Computed values

1. infinite-layer CaFeO$_2$ (P4/mmm), at 4 gigapascals: OFR2 magnetic moment per atom 0.78 μ_B/atom